Q: What does PET-MAD-S 1.6 (machine-learned potential) give for Ga5N2As3 (Imm2)?
A: The energy of formation is -0.30 eV/atom.

Task: estimate the PET-OMat-S (machine-learned potential) result for the potassium cadmium zinc phosphide K2CdZnP2 (P-6m2).
Answer: shear modulus (Hill average) 20.91 GPa, Young's modulus (Hill average) 51.57 GPa, elastic constant C11 92.39 GPa, elastic constant C12 33.63 GPa, elastic constant C13 8.54 GPa and elastic constant C33 39.35 GPa

Q: What does SCAN give for LiTiNO (P-6m2)?
A: The computed band gap is 0.90 eV.

Q: What does PBEsol+SOC give for Nb3TiC2Sn2 (P3m1)?
A: The density of states within about 0.2 eV of the Fermi level is 0.492 states/eV per atom.

Task: estimate the rSCAN result for PdCuSn2 intermetallic (Fm-3m).
Answer: volume 18.6 Å³/atom

Q: What does HSE06 give for Hf2ZrSe5S (Cm) (remark: doubtful: it includes the strain energy of another functional's geometry)?
A: The energy of mixing from Hf2ZrS6 and Hf2ZrSe6 in the Cm structure is 1.081 meV/atom.

Task: estimate the r2SCAN result for BaPbBO3Br (P3) ((0001) in-plane biaxial strain of +2.4%).
Answer: lattice constant a 5.239 Å, lattice constant c 6.987 Å, density 4.831 g/cm³, mean distance to the nearest neighbour 1.970 Å, shortest distance from Ba to its first shell of neighbours 2.606 Å and longest distance from Ba to its first shell of neighbours 2.606 Å

Task: estimate the r2SCAN result for tetragonal lanthanum vanadate (I41/amd) (pressurized to 1.5 GPa).
Answer: static permittivity 11.6